Relaxed structures from a DFT study of Zn on Si's site in SiC (P63mc)

They can include metastable forms and reference structures, such as a clean host or a free molecule. Learned potentials proposed many of the starting structures, and made any amorphous part.

A periodic cell (C48Si47Zn, net moment 2 μB), relaxed in HSE06:
96
Lattice="0 0 10.0772 9.2335 5.3309 0 0 10.6619 0" pbc="T T T"
Si 1.541 7.995 -0.001
Si 4.618 7.997 0.001
Si 3.078 10.66 0
Si 6.155 10.665 -0.001
Si 7.695 13.328 0.003
C 1.653 2.733 1.824
C 7.543 8.072 1.838
C 9.222 15.825 1.84
C 0.004 5.332 1.887
C 3.089 5.349 1.882
C 6.153 5.329 1.888
C 1.54 7.988 1.887
C 4.598 8.002 1.888
C 3.08 10.664 1.888
C 6.147 10.667 1.887
C 4.636 13.327 1.882
C 7.689 13.308 1.889
Zn 0.06 1.812 2.525
Si 3.085 1.792 2.502
Si 1.557 4.442 2.501
Si 4.614 4.441 2.516
Si 3.077 7.108 2.523
Si 6.13 7.098 2.531
Si 1.558 9.766 2.533
Si 4.614 9.773 2.52
Si 7.699 9.793 2.531
Si 6.154 12.437 2.523
Si 9.232 12.437 2.52
Si 7.673 15.085 2.533
C 1.535 4.439 4.403
C 4.612 4.439 4.411
C 3.073 7.104 4.414
C 6.145 7.105 4.42
C 1.538 9.768 4.421
C 4.614 9.769 4.414
C 7.69 9.775 4.42
C 3.074 12.435 4.404
C 6.15 12.437 4.414
C 9.228 12.438 4.414
C 7.687 15.096 4.421
C 9.206 7.09 4.564
Si 1.543 2.667 5.032
Si 4.609 2.663 5.033
Si 0.003 5.329 5.035
Si 3.072 5.325 5.033
Si 6.148 5.327 5.039
Si 1.537 7.99 5.039
Si 4.608 7.994 5.039
Si 3.078 10.663 5.037
Si 6.15 10.663 5.038
Si 7.689 13.321 5.04
Si 7.677 7.997 5.052
Si 9.226 15.976 5.055
C 1.54 2.664 6.931
C 3.077 5.333 6.918
C 6.156 5.332 6.926
C 1.538 7.992 6.926
C 4.614 7.995 6.926
C 7.685 8.004 6.944
C 0.001 10.648 6.947
C 3.079 10.657 6.925
C 6.153 10.664 6.926
C 9.231 10.664 6.924
C 4.62 13.325 6.919
C 7.692 13.326 6.927
Si 3.088 3.559 7.546
Si 0.003 3.558 7.556
Si 6.155 3.555 7.556
Si 1.54 6.216 7.557
Si 4.616 6.218 7.556
Si 7.695 6.22 7.556
Si 0.001 8.874 7.56
Si 3.077 8.881 7.558
Si 6.148 8.89 7.557
Si 1.545 11.548 7.557
Si 4.615 11.552 7.556
Si 7.693 11.551 7.558
C 0.011 3.559 9.449
C 3.099 3.565 9.425
C 6.149 8.893 9.447
C 1.548 0.894 9.45
C 6.163 3.558 9.451
C 1.541 6.219 9.452
C 4.623 6.224 9.45
C 7.699 6.222 9.451
C 0.003 8.875 9.45
C 3.079 8.883 9.453
C 4.618 11.552 9.452
C 7.694 11.553 9.453
Si 0.007 0.006 10.056
Si 1.565 2.68 10.07
Si 4.622 2.669 10.072
Si 3.084 5.332 10.071
Si 6.16 5.334 10.076
Si 7.703 8.001 10.054
Si 9.232 10.663 10.076

A periodic cell (C48Si47Zn, charge -2), relaxed in HSE06:
96
Lattice="0 0 10.0772 9.2335 5.3309 0 0 10.6619 0" pbc="T T T"
Si 1.554 2.674 0.023
Si 4.62 2.672 0.004
Si 0 5.319 0.006
Si 3.086 5.33 0.004
Si 6.166 5.337 0.006
Si 1.534 7.989 0.004
Si 4.613 8.004 0.004
Si 7.68 8.005 0.023
Si 0.001 10.645 0.023
Si 3.067 10.668 0.006
Si 6.147 10.661 0.004
Si 7.7 13.321 0.004
C 1.662 2.737 1.841
C 7.57 8.067 1.84
C -0.001 10.518 1.84
C 3.094 5.349 1.889
C 6.161 5.334 1.889
C 1.546 7.97 1.89
C 4.591 8.002 1.89
C 3.071 10.664 1.889
C 6.136 10.68 1.89
C 9.232 10.654 1.889
C 4.641 13.331 1.889
C 7.687 13.303 1.89
Si 3.069 1.8 2.503
Si 1.554 4.424 2.504
Si 4.623 4.446 2.512
Si 3.076 7.107 2.514
Si 6.162 7.13 2.503
Zn 9.232 7.107 2.523
Si 1.513 9.766 2.503
Si 4.605 9.778 2.511
Si 7.675 9.755 2.503
Si 6.154 12.438 2.514
Si 9.232 12.427 2.512
Si 7.717 15.098 2.503
C 3.077 1.78 4.412
C 1.541 4.44 4.412
C 4.619 4.443 4.412
C -0.001 7.104 4.412
C 3.077 7.107 4.412
C 6.155 7.111 4.412
C 1.534 9.771 4.411
C 4.612 9.774 4.412
C 7.69 9.77 4.412
C 6.155 12.438 4.412
C 7.697 15.102 4.412
C -0.001 1.776 4.568
Si 0 0.023 5.047
Si 1.519 2.653 5.048
Si 4.613 2.664 5.03
Si 3.075 5.328 5.029
Si 6.164 5.335 5.027
Si 1.538 8 5.029
Si 4.62 7.995 5.029
Si 7.715 7.984 5.048
Si 3.069 10.666 5.027
Si 6.158 10.659 5.029
Si 9.232 10.651 5.027
Si 7.695 13.33 5.029
C 1.556 2.675 6.948
C 0 5.327 6.923
C 3.082 5.334 6.92
C 6.158 5.332 6.923
C 1.54 7.99 6.92
C 4.611 7.998 6.92
C 7.677 8.005 6.948
C 0 10.642 6.948
C 3.075 10.663 6.923
C 6.151 10.665 6.92
C 4.623 13.329 6.92
C 7.694 13.321 6.92
Si 1.535 0.891 7.568
Si 0.001 3.548 7.568
Si 3.088 3.559 7.56
Si 1.54 6.215 7.555
Si 4.621 6.223 7.555
Si 7.7 6.222 7.568
Si 0.001 8.874 7.561
Si 3.074 8.886 7.555
Si 6.147 8.89 7.561
Si 7.694 11.545 7.555
Si 4.614 11.553 7.555
Si 6.161 14.217 7.556
C 3.099 3.566 9.435
C 1.542 6.213 9.45
C 0.002 8.862 9.435
C 3.072 8.886 9.45
C 6.137 8.897 9.436
C 1.538 0.89 9.456
C 0.001 3.551 9.457
C 4.622 6.225 9.45
C 7.698 6.221 9.457
C 7.693 11.544 9.45
C 4.613 11.556 9.45
C 6.164 14.217 9.45

A periodic cell (C48Si47Zn, charge -1, net moment 1 μB), relaxed in HSE06:
96
Lattice="0 0 10.0772 9.2335 5.3309 0 0 10.6619 0" pbc="T T T"
Si 1.56 2.674 0.009
Si 4.621 2.669 0
Si 0.003 5.323 0.002
Si 3.086 5.329 0.002
Si 6.159 5.331 0
Si 1.537 7.991 -0.001
Si 4.613 7.999 0
Si 0.001 10.642 0.003
Si 3.072 10.666 0.002
Si 6.154 10.662 0
Si 7.699 13.32 0.001
C 1.649 2.745 1.834
C 7.529 8.08 1.816
C 9.209 15.861 1.828
C 0.006 5.328 1.889
C 6.154 5.324 1.888
C 3.091 5.354 1.89
C 1.542 7.985 1.887
C 4.599 8.004 1.888
C 3.07 10.666 1.888
C 6.144 10.664 1.888
C 4.634 13.324 1.887
C 7.687 13.302 1.889
Si 3.072 1.797 2.507
Si 1.561 4.436 2.509
Si 4.615 4.441 2.514
Si 0 7.103 2.516
Si 3.076 7.109 2.519
Si 6.134 7.093 2.528
Si 1.519 9.773 2.508
Si 4.607 9.777 2.518
Si 7.702 9.788 2.532
Si 6.157 12.437 2.519
Si 7.702 15.089 2.509
Zn 0.068 1.749 2.555
C 3.072 1.782 4.411
C 1.541 4.443 4.412
C 4.615 4.443 4.411
C -0.001 7.106 4.412
C 3.075 7.111 4.412
C 6.152 7.108 4.418
C 1.531 9.777 4.41
C 4.613 9.775 4.414
C 7.693 9.772 4.419
C 6.154 12.438 4.412
C 7.693 15.101 4.411
C 9.222 7.116 4.562
Si 4.611 2.664 5.031
Si 0.005 5.327 5.034
Si 3.075 5.331 5.032
Si 6.159 5.328 5.032
Si 9.226 5.349 5.049
Si 1.536 8.002 5.031
Si 4.615 7.998 5.035
Si 3.068 10.668 5.029
Si 6.155 10.662 5.035
Si 7.695 13.329 5.033
Si 1.521 2.662 5.051
Si 7.705 7.989 5.058
C 1.556 2.674 6.946
C 0.002 5.329 6.924
C 3.082 5.335 6.92
C 6.156 5.329 6.923
C 1.54 7.992 6.92
C 4.612 7.998 6.924
C 0 10.644 6.945
C 3.075 10.664 6.923
C 6.153 10.664 6.923
C 4.622 13.327 6.92
C 7.694 13.321 6.921
C 7.678 8.005 6.95
Si 1.536 0.891 7.564
Si 0.005 3.551 7.56
Si 3.09 3.56 7.558
Si 1.543 6.217 7.555
Si 4.62 6.221 7.555
Si 7.697 6.216 7.558
Si 0.001 8.873 7.558
Si 3.074 8.887 7.555
Si 6.147 8.889 7.557
Si 7.696 11.546 7.555
Si 4.615 11.552 7.555
Si 6.16 14.214 7.555
C 3.1 3.564 9.434
C 4.622 6.224 9.45
C 7.696 6.213 9.448
C 0.003 8.862 9.435
C 6.142 8.893 9.443
C 1.539 0.889 9.455
C 0.007 3.553 9.451
C 1.544 6.213 9.451
C 3.076 8.886 9.451
C 7.696 11.543 9.45
C 4.618 11.552 9.451
C 6.164 14.215 9.451
Si 7.696 7.992 10.046

A periodic cell (C48Si47Zn, charge +2), relaxed in HSE06 with forces of up to 0.12 eV/Å left:
96
Lattice="0 0 10.0772 9.2335 5.3309 0 0 10.6619 0" pbc="T T T"
Si 7.694 13.335 0
C 1.631 2.729 1.801
C 7.532 8.094 1.829
C 9.229 15.812 1.837
C 4.617 2.666 1.874
C 0.003 5.344 1.882
C 3.079 5.345 1.874
C 6.151 5.332 1.888
C 1.537 7.993 1.88
C 4.599 8.009 1.883
C 3.084 10.665 1.882
C 6.145 10.67 1.878
C 7.688 13.311 1.886
Zn 0.069 1.82 2.525
Si 3.087 1.783 2.506
Si 4.614 4.446 2.521
Si 7.669 4.432 2.544
Si 1.55 4.455 2.504
Si 0 7.121 2.527
Si 3.085 7.111 2.533
Si 6.134 7.095 2.542
Si 1.578 9.775 2.547
Si 4.625 9.773 2.526
Si 7.714 9.812 2.543
Si 6.156 12.447 2.533
C 3.075 1.776 4.398
C 1.535 4.444 4.397
C 4.613 4.444 4.407
C 3.072 7.107 4.412
C 6.135 7.107 4.421
C 1.537 9.769 4.423
C 4.612 9.775 4.413
C 7.688 9.779 4.421
C 6.149 12.439 4.412
C 9.229 12.44 4.414
C 7.681 15.092 4.422
C 9.185 7.079 4.568
Si 1.552 2.675 5.013
Si 4.612 2.668 5.034
Si 0.002 5.333 5.039
Si 3.074 5.331 5.033
Si 6.143 5.327 5.047
Si 1.534 7.991 5.044
Si 4.601 8.001 5.045
Si 3.076 10.666 5.041
Si 6.146 10.665 5.043
Si 7.688 13.318 5.046
Si 7.657 8.005 5.05
Si 9.219 15.96 5.055
C 1.533 2.665 6.918
C 0 5.335 6.922
C 3.077 5.339 6.913
C 6.154 5.333 6.928
C 1.54 7.995 6.929
C 4.609 8 6.928
C 7.683 8.006 6.944
C 3.078 10.665 6.924
C 6.153 10.669 6.927
C 4.621 13.328 6.914
C 7.691 13.324 6.929
C 9.232 15.981 6.949
Si 0 3.563 7.541
Si 3.096 3.568 7.532
Si 7.69 6.22 7.549
Si 6.142 8.895 7.55
Si 1.543 11.551 7.543
Si 6.155 3.556 7.555
Si 1.54 6.22 7.553
Si 4.615 6.223 7.555
Si 3.076 8.889 7.556
Si 4.615 11.556 7.554
Si 7.695 11.551 7.556
Si 9.232 14.204 7.553
C 1.554 0.9 9.441
C 0.014 3.568 9.439
C 3.1 3.571 9.411
C 1.543 6.226 9.449
C 4.625 6.228 9.45
C 7.699 6.225 9.448
C 4.62 11.556 9.449
C 6.163 3.561 9.45
C 0.005 8.878 9.456
C 3.083 8.89 9.451
C 6.15 8.897 9.452
C 7.699 11.557 9.451
Si 0.016 0.024 10.04
Si 1.575 2.691 10.041
Si 7.72 8.005 10.035
Si 4.624 2.673 10.063
Si 0.005 5.344 10.07
Si 3.086 5.341 10.063
Si 6.158 5.336 10.074
Si 1.551 8.003 10.072
Si 4.621 7.997 10.075
Si 3.088 10.665 10.07
Si 6.164 10.674 10.069

A periodic cell (C48Si47Zn, charge +2, net moment 2 μB), relaxed in HSE06:
96
Lattice="0 0 10.0772 9.2335 5.3309 0 0 10.6619 0" pbc="T T T"
C 1.676 2.749 1.825
C 7.547 8.085 1.821
C 0 10.497 1.821
C 4.621 2.67 1.882
C 0 5.339 1.884
C 3.083 5.341 1.881
C 6.154 5.333 1.885
C 1.536 7.99 1.879
C 4.598 8.005 1.881
C 3.081 10.663 1.884
C 6.144 10.67 1.878
C 7.688 13.313 1.881
Si 4.62 4.448 2.525
Si 1.542 4.479 2.531
Si 3.082 7.115 2.527
Si 6.132 7.102 2.53
Zn 9.23 7.111 2.513
Si 1.57 9.766 2.534
Si 4.621 9.773 2.522
Si 7.7 9.809 2.533
Si 3.106 12.427 2.532
Si 6.16 12.443 2.527
Si 9.232 12.448 2.522
Si 7.675 15.091 2.531
C 3.082 1.778 4.412
C 4.615 4.445 4.411
C 7.689 4.44 4.413
C 1.539 4.451 4.412
C 3.076 7.109 4.411
C 6.147 7.11 4.413
C 1.541 9.771 4.415
C 4.615 9.775 4.41
C 7.689 9.783 4.415
C 6.152 12.443 4.41
C 9.231 12.443 4.411
C 9.23 7.109 4.576
Si 1.562 2.683 5.044
Si 4.617 2.669 5.04
Si 3.077 5.335 5.04
Si 6.149 5.331 5.043
Si 1.536 7.992 5.039
Si 4.606 8 5.04
Si 7.661 8.015 5.046
Si 3.078 10.662 5.042
Si 6.146 10.668 5.039
Si 9.23 10.668 5.041
Si 7.688 13.323 5.04
Si 9.229 15.961 5.047
C 1.544 2.671 6.934
C 4.621 2.669 6.921
C 0.001 5.337 6.921
C 3.08 5.338 6.921
C 6.154 5.333 6.924
C 1.541 7.996 6.922
C 4.613 8.001 6.923
C 7.69 8.003 6.933
C 0.001 10.659 6.935
C 3.08 10.665 6.923
C 6.153 10.669 6.922
C 7.694 13.327 6.923
Si 3.087 3.563 7.547
Si 7.687 6.219 7.549
Si 6.142 8.894 7.549
Si 9.23 8.895 7.549
Si 1.542 11.548 7.55
Si 6.154 3.555 7.556
Si 1.537 6.221 7.555
Si 4.614 6.223 7.556
Si 3.073 8.888 7.555
Si 4.614 11.555 7.555
Si 7.691 11.55 7.554
Si 9.231 14.205 7.55
C 1.546 0.895 9.443
C 0.006 3.561 9.443
C 3.095 3.567 9.438
C 6.16 3.559 9.449
C 1.541 6.221 9.447
C 4.621 6.226 9.449
C 7.695 6.223 9.443
C 0.001 8.874 9.44
C 3.076 8.89 9.447
C 6.143 8.896 9.438
C 4.616 11.556 9.447
C 7.695 11.551 9.446
Si 1.55 2.675 10.036
Si 7.699 8.006 10.038
Si 0.008 10.665 10.038
Si 4.625 2.669 10.073
Si 0.004 5.34 10.072
Si 3.083 5.341 10.073
Si 6.159 5.336 10.073
Si 1.547 7.999 10.071
Si 4.615 8.002 10.073
Si 3.086 10.666 10.073
Si 6.159 10.671 10.07
Si 7.696 13.327 10.073

A periodic cell (C48Si47Zn, charge +1, net moment 3 μB), relaxed in DD-RSH-CAM:
96
Lattice="0 0 10.0772 9.2335 5.3309 0 0 10.6619 0" pbc="T T T"
C 1.697 2.756 1.822
C 7.538 8.087 1.821
C 0.001 10.482 1.821
C -0.001 5.336 1.887
C 3.085 5.339 1.885
C 6.151 5.328 1.889
C 1.538 7.983 1.882
C 4.596 8.002 1.883
C 3.082 10.659 1.887
C 6.142 10.669 1.882
C 4.625 13.329 1.885
C 7.689 13.306 1.884
Si 4.614 4.441 2.525
Si 1.54 4.478 2.533
Si 3.077 7.11 2.527
Si 6.124 7.097 2.528
Zn 9.219 7.1 2.512
Si 1.567 9.756 2.531
Si 4.618 9.769 2.522
Si 7.693 9.805 2.53
Si 3.109 12.421 2.534
Si 6.157 12.437 2.527
Si 9.23 12.442 2.522
Si 7.67 15.082 2.528
C 1.541 4.448 4.418
C 4.617 4.442 4.416
C 0 7.107 4.414
C 3.077 7.108 4.414
C 6.147 7.107 4.415
C 1.544 9.768 4.416
C 4.616 9.774 4.414
C 7.692 9.78 4.416
C 3.085 12.437 4.418
C 6.155 12.438 4.414
C 7.69 15.098 4.415
C -0.001 1.776 4.598
Si 1.569 2.682 5.05
Si 0 5.334 5.044
Si 3.083 5.335 5.041
Si 6.154 5.329 5.043
Si 1.54 7.99 5.04
Si 4.611 7.999 5.04
Si 7.663 8.015 5.047
Si 0.001 10.625 5.048
Si 3.081 10.66 5.044
Si 6.151 10.665 5.04
Si 4.624 13.329 5.041
Si 7.694 13.32 5.04
C 1.546 2.669 6.941
C 0.002 5.331 6.927
C 3.08 5.335 6.926
C 6.154 5.33 6.927
C 1.541 7.992 6.924
C 4.611 7.996 6.925
C 7.688 7.999 6.938
C 0 10.654 6.939
C 3.079 10.662 6.928
C 6.154 10.665 6.925
C 4.621 13.327 6.926
C 7.692 13.322 6.925
Si 0 8.87 7.549
Si 6.143 8.891 7.549
Si 0 3.558 7.552
Si 3.092 3.562 7.553
Si 1.541 6.219 7.558
Si 4.618 6.221 7.559
Si 7.691 6.217 7.552
Si 3.076 8.886 7.557
Si 1.543 11.547 7.552
Si 7.695 11.547 7.557
Si 4.618 11.552 7.559
Si 6.159 14.215 7.559
C 0.001 3.557 9.447
C 3.094 3.563 9.446
C 7.692 6.218 9.448
C 0 8.866 9.441
C 6.14 8.893 9.441
C 1.542 11.549 9.447
C 1.541 6.218 9.453
C 4.618 6.222 9.454
C 3.076 8.887 9.452
C 7.696 11.547 9.452
C 4.617 11.552 9.453
C 6.159 14.216 9.454
Si 1.543 2.667 10.033
Si 7.688 8 10.036
Si 0 10.654 10.035
Si 0.001 5.333 10.073
Si 3.079 5.335 10.074
Si 6.152 5.329 10.075
Si 1.541 7.994 10.071
Si 4.611 7.997 10.073
Si 3.081 10.661 10.073
Si 6.154 10.665 10.071
Si 4.621 13.326 10.074
Si 7.692 13.321 10.073

A periodic cell (C48Si47Zn, net moment 2 μB), relaxed in DD-RSH-CAM with forces of up to 0.11 eV/Å left:
96
Lattice="0 0 10.0772 9.2335 5.3309 0 0 10.6619 0" pbc="T T T"
Si -0.001 5.332 -0.001
Si 4.617 7.997 0.001
Si 3.078 10.661 0
Si 7.694 13.327 0.002
C 1.661 2.737 1.823
C 7.529 8.078 1.833
C 9.22 15.81 1.836
C 0.005 5.331 1.887
C 6.153 5.329 1.888
C 3.091 5.352 1.881
C 1.54 7.987 1.886
C 4.596 8.004 1.887
C 3.079 10.666 1.888
C 6.146 10.668 1.886
C 4.639 13.327 1.882
C 7.69 13.305 1.888
Zn 0.057 1.81 2.525
Si 3.087 1.794 2.501
Si 1.56 4.443 2.501
Si 4.614 4.441 2.516
Si -0.001 7.105 2.52
Si 3.078 7.109 2.524
Si 6.125 7.098 2.531
Si 1.559 9.764 2.534
Si 4.613 9.774 2.52
Si 7.697 9.796 2.531
Si 6.155 12.437 2.523
Si 7.67 15.08 2.533
C 1.535 4.44 4.403
C 4.612 4.44 4.411
C 3.073 7.104 4.414
C 6.145 7.106 4.42
C 1.538 9.768 4.422
C 4.614 9.769 4.414
C 7.69 9.775 4.42
C 3.075 12.435 4.403
C 6.15 12.437 4.414
C 9.229 12.438 4.414
C 7.687 15.096 4.422
C 9.207 7.091 4.581
Si 1.547 2.669 5.034
Si 4.61 2.663 5.033
Si 0.003 5.329 5.035
Si 3.073 5.326 5.032
Si 6.148 5.327 5.039
Si 1.537 7.989 5.038
Si 4.608 7.994 5.039
Si 3.078 10.664 5.037
Si 6.15 10.663 5.038
Si 7.689 13.32 5.039
Si 7.675 7.999 5.054
Si 9.226 15.974 5.057
C 1.541 2.665 6.933
C 3.077 5.334 6.918
C 6.156 5.332 6.926
C 1.539 7.992 6.926
C 4.614 7.995 6.926
C 7.685 8.004 6.946
C 0.001 10.648 6.949
C 3.079 10.657 6.925
C 6.153 10.664 6.925
C 9.231 10.664 6.924
C 4.62 13.325 6.918
C 7.691 13.326 6.926
Si 3.09 3.56 7.547
Si 0.004 3.559 7.558
Si 6.155 3.555 7.556
Si 1.54 6.215 7.556
Si 4.616 6.218 7.556
Si 7.695 6.219 7.557
Si 0.001 8.873 7.559
Si 3.077 8.881 7.558
Si 6.147 8.891 7.556
Si 1.545 11.548 7.558
Si 4.615 11.552 7.556
Si 7.694 11.551 7.558
C 3.099 3.565 9.425
C 0.003 8.873 9.45
C 6.147 8.894 9.447
C 1.548 0.895 9.452
C 0.011 3.558 9.45
C 6.163 3.558 9.451
C 1.542 6.218 9.452
C 4.624 6.224 9.45
C 7.699 6.222 9.451
C 3.079 8.884 9.453
C 4.617 11.553 9.452
C 7.694 11.552 9.452
Si 0.007 0.004 10.053
Si 1.567 2.681 10.072
Si 4.622 2.67 10.072
Si 3.085 5.332 10.071
Si 6.16 5.334 10.076
Si 1.541 7.994 10.076
Si 7.701 8.002 10.051
Si 6.155 10.665 10.076

A periodic cell (C48Si47Zn, charge -2), relaxed in DD-RSH-CAM:
96
Lattice="0 0 10.0772 9.2335 5.3309 0 0 10.6619 0" pbc="T T T"
Si 1.557 2.676 0.022
Si 4.621 2.673 0.003
Si 0 5.319 0.006
Si 3.087 5.331 0.003
Si 6.166 5.337 0.005
Si 1.534 7.988 0.003
Si 4.612 8.005 0.003
Si 7.677 8.007 0.022
Si 0.001 10.641 0.022
Si 3.067 10.668 0.005
Si 6.146 10.662 0.003
Si 7.7 13.32 0.004
C 1.67 2.741 1.838
C 7.563 8.072 1.837
C 0 10.51 1.837
C 6.163 5.335 1.889
C 3.096 5.351 1.889
C 1.546 7.967 1.889
C 4.589 8.003 1.889
C 3.069 10.665 1.889
C 6.134 10.682 1.889
C 9.232 10.653 1.89
C 4.643 13.333 1.889
C 7.687 13.3 1.889
Si 3.072 1.801 2.503
Si 1.557 4.426 2.503
Si 4.625 4.447 2.511
Si 3.076 7.107 2.514
Si 6.158 7.132 2.503
Zn 9.232 7.107 2.524
Si 1.514 9.762 2.502
Si 4.603 9.778 2.511
Si 7.672 9.757 2.503
Si 6.154 12.438 2.514
Si 9.231 12.425 2.511
Si 7.717 15.095 2.503
C 3.076 1.78 4.411
C 1.541 4.439 4.412
C 4.619 4.444 4.412
C 3.077 7.107 4.412
C 6.155 7.112 4.411
C 1.534 9.771 4.411
C 4.612 9.774 4.412
C 7.689 9.77 4.411
C 6.155 12.438 4.412
C 9.232 12.434 4.412
C 7.698 15.102 4.411
C -0.001 1.776 4.578
Si 4.613 2.664 5.029
Si 3.075 5.328 5.029
Si 6.165 5.336 5.026
Si 1.538 7.999 5.029
Si 4.62 7.995 5.029
Si 3.069 10.666 5.026
Si 6.157 10.659 5.029
Si 9.232 10.651 5.026
Si 7.695 13.33 5.029
Si 0 0.022 5.05
Si 1.519 2.654 5.051
Si 7.714 7.985 5.051
C 0 5.327 6.923
C 3.083 5.335 6.919
C 6.159 5.332 6.923
C 1.54 7.989 6.919
C 4.61 7.998 6.919
C 3.075 10.664 6.923
C 6.151 10.666 6.919
C 4.623 13.329 6.919
C 7.694 13.321 6.919
C 1.556 2.675 6.951
C 7.676 8.006 6.951
C 0 10.641 6.95
Si 1.535 0.891 7.569
Si 0.001 3.548 7.569
Si 3.089 3.56 7.56
Si 1.541 6.214 7.555
Si 4.621 6.223 7.555
Si 7.7 6.222 7.569
Si 0.001 8.873 7.561
Si 3.074 8.886 7.555
Si 6.146 8.891 7.561
Si 7.694 11.545 7.555
Si 4.614 11.554 7.555
Si 6.162 14.217 7.555
C 3.101 3.567 9.435
C 1.543 6.212 9.45
C 0.002 8.86 9.435
C 3.071 8.887 9.45
C 6.136 8.898 9.435
C 1.537 0.891 9.458
C 0.001 3.551 9.458
C 4.623 6.226 9.45
C 7.699 6.222 9.458
C 7.693 11.543 9.45
C 4.612 11.557 9.45
C 6.165 14.218 9.45

A periodic cell (C48Si47Zn, charge -1, net moment 1 μB), relaxed in DD-RSH-CAM with forces of up to 0.24 eV/Å left:
96
Lattice="0 0 10.0772 9.2335 5.3309 0 0 10.6619 0" pbc="T T T"
Si 1.562 2.673 0.007
Si 4.622 2.668 0
Si 0.001 5.326 0.001
Si 3.086 5.33 0.002
Si 6.162 5.331 0.001
Si 1.536 7.991 -0.001
Si 4.614 7.997 0.001
Si 0.002 10.638 0
Si 3.071 10.663 0.002
Si 6.153 10.662 0
Si 7.701 13.322 0.002
C 1.663 2.755 1.828
C 7.507 8.094 1.807
C 9.207 15.851 1.821
C 0.007 5.332 1.889
C 6.154 5.32 1.889
C 3.094 5.353 1.89
C 1.546 7.982 1.887
C 4.6 8.002 1.889
C 3.07 10.663 1.889
C 6.141 10.663 1.889
C 4.633 13.32 1.888
C 7.682 13.3 1.891
Si 3.07 1.796 2.506
Si 1.563 4.439 2.507
Si 4.615 4.438 2.515
Si 3.078 7.106 2.519
Si 6.131 7.089 2.53
Si 1.516 9.771 2.505
Si 4.605 9.774 2.518
Si 7.702 9.797 2.535
Si 6.155 12.436 2.519
Si 9.232 12.439 2.514
Si 7.705 15.087 2.506
Zn 0.06 1.762 2.555
C 3.072 1.78 4.41
C 1.541 4.445 4.411
C 4.614 4.441 4.411
C 3.077 7.109 4.412
C 6.153 7.108 4.421
C 1.532 9.776 4.407
C 4.614 9.773 4.414
C 7.693 9.775 4.422
C 6.153 12.438 4.412
C 9.232 12.44 4.411
C 7.693 15.102 4.409
C 9.222 7.119 4.58
Si 4.609 2.663 5.032
Si 0.006 5.33 5.034
Si 3.075 5.33 5.034
Si 6.159 5.326 5.032
Si 9.228 5.349 5.047
Si 1.538 8.002 5.029
Si 4.614 7.996 5.036
Si 3.069 10.667 5.028
Si 6.153 10.664 5.036
Si 7.693 13.33 5.032
Si 1.523 2.664 5.053
Si 7.704 7.992 5.063
C 1.557 2.674 6.947
C 0.001 5.33 6.925
C 3.083 5.334 6.922
C 6.157 5.33 6.923
C 1.542 7.99 6.917
C 4.613 7.997 6.925
C 0.001 10.642 6.943
C 3.076 10.661 6.922
C 6.152 10.664 6.925
C 4.623 13.327 6.921
C 7.694 13.321 6.919
C 7.677 8.006 6.954
Si 1.538 0.89 7.563
Si 0.006 3.551 7.56
Si 3.091 3.559 7.559
Si 1.543 6.216 7.556
Si 4.62 6.22 7.556
Si 7.699 6.216 7.557
Si 0.002 8.871 7.555
Si 3.074 8.886 7.555
Si 6.147 8.89 7.56
Si 7.695 11.548 7.556
Si 4.614 11.553 7.556
Si 6.161 14.214 7.555
C 3.102 3.565 9.434
C 7.699 6.21 9.446
C 0.003 8.86 9.429
C 6.141 8.894 9.445
C 0.009 3.556 9.452
C 1.544 6.213 9.452
C 4.624 6.223 9.451
C 3.076 8.883 9.451
C 1.541 11.549 9.454
C 7.694 11.546 9.451
C 4.616 11.551 9.452
C 6.165 14.215 9.452
Si 7.697 7.992 10.039

A periodic cell (C48Si47Zn, charge +2), relaxed in DD-RSH-CAM with forces of up to 0.15 eV/Å left:
96
Lattice="0 0 10.0772 9.2335 5.3309 0 0 10.6619 0" pbc="T T T"
Si 7.693 13.334 0.001
C 1.641 2.735 1.802
C 7.51 8.103 1.82
C 9.226 15.788 1.827
C 0.004 5.344 1.883
C 3.078 5.347 1.874
C 6.149 5.331 1.888
C 1.536 7.991 1.879
C 4.596 8.01 1.883
C 3.084 10.666 1.883
C 6.143 10.67 1.877
C 4.619 13.326 1.875
C 7.687 13.308 1.885
Zn 0.065 1.818 2.524
Si 3.086 1.786 2.505
Si 4.612 4.445 2.521
Si 7.665 4.428 2.543
Si 1.552 4.454 2.503
Si -0.001 7.121 2.526
Si 3.084 7.11 2.532
Si 6.129 7.094 2.542
Si 1.58 9.774 2.546
Si 4.624 9.773 2.525
Si 7.714 9.814 2.542
Si 6.155 12.447 2.533
C 3.076 1.777 4.399
C 1.536 4.445 4.397
C 4.613 4.444 4.407
C 3.072 7.108 4.411
C 6.136 7.108 4.421
C 1.538 9.769 4.423
C 4.612 9.775 4.413
C 7.689 9.78 4.421
C 6.15 12.44 4.412
C 9.23 12.441 4.413
C 7.681 15.093 4.422
C 9.19 7.082 4.593
Si 1.557 2.678 5.016
Si 4.613 2.668 5.034
Si 0.003 5.334 5.038
Si 3.075 5.332 5.034
Si 6.144 5.327 5.047
Si 1.535 7.991 5.043
Si 4.602 8.001 5.044
Si 3.077 10.667 5.041
Si 6.146 10.666 5.042
Si 7.688 13.318 5.045
Si 7.656 8.007 5.05
Si 9.22 15.959 5.055
C 1.536 2.667 6.922
C 0.001 5.335 6.922
C 3.078 5.34 6.913
C 6.154 5.334 6.928
C 1.541 7.994 6.928
C 4.609 8 6.928
C 7.682 8.007 6.947
C 3.079 10.665 6.924
C 6.153 10.67 6.926
C 4.622 13.328 6.914
C 7.691 13.324 6.928
C 0 10.649 6.951
Si 0.002 3.563 7.542
Si 3.099 3.569 7.535
Si 7.69 6.22 7.548
Si 6.141 8.897 7.548
Si 1.544 11.551 7.544
Si 6.156 3.556 7.556
Si 1.541 6.22 7.554
Si 4.615 6.223 7.556
Si 0 8.872 7.552
Si 3.076 8.89 7.556
Si 4.615 11.556 7.554
Si 7.696 11.552 7.556
C 1.555 0.9 9.442
C 0.015 3.568 9.44
C 3.1 3.571 9.412
C 1.543 6.225 9.449
C 7.698 6.224 9.448
C 4.62 11.556 9.449
C 6.163 3.561 9.451
C 4.625 6.228 9.45
C 0.004 8.875 9.454
C 3.083 8.89 9.451
C 6.147 8.899 9.45
C 7.699 11.557 9.451
Si 0.015 0.022 10.034
Si 1.575 2.69 10.045
Si 7.717 8.005 10.03
Si 4.623 2.673 10.064
Si 0.005 5.344 10.07
Si 3.086 5.34 10.064
Si 6.158 5.335 10.074
Si 1.55 8.002 10.071
Si 4.62 7.997 10.075
Si 3.087 10.664 10.07
Si 6.163 10.675 10.069
